| Crystal | Functional | Remark | Energy of formation from CH4(g), H2O(g) and H2(g) [eV] |
|---|---|---|---|
| CCCHCHCHCHCHO(ads) on Cu(111) | optB88-vdW//rev-vdW-DF2 | the same calculation in rev-vdW-DF2 missed its lab check | 9.82 |